Computed values

Within DFT (PBEsol), HfCuGeSi in P4/nmm, no. 129 is found to have a lowest zone-center optical phonon frequency (negative if imaginary) of 100.5 1/cm.

Within Stillinger-Weber (force field), Cd₃ZnSe₃Te in Cm, no. 8 is found to have a lowest zone-center optical phonon frequency (negative if imaginary) of 65.54 1/cm.

PtCoGe in P3m1 was studied in r2SCAN meta-GGA (remark: doubtful: it relaxed to a cell whose proportions differ from the given one's by over 8%), where its lowest zone-center optical phonon frequency (negative if imaginary) equals 80.19 1/cm.

Within DFT (PBEsol), Ir₄RhAl₅ in P4/mmm, no. 123 is found to have a lowest zone-center optical phonon frequency (negative if imaginary) of 64.66 1/cm.